DFT results

formula  symmetry  method  energy offset between the first and second valence bands [eV]
C₁₂H₉I₂N₃Pb  #9  r2SCAN+rVV10  0.11